crystal & space group & system & method & shortest F-Ta distance [Å] & distance of F from the nearest ideal N site (a vacated one) [Å] \\
\hline
TaN & P$\bar{6}$2m, hexagonal & one F atom captured by the N monovacancy, F next to 5 Ta & r²SCAN & 2.09 & 0.07 \\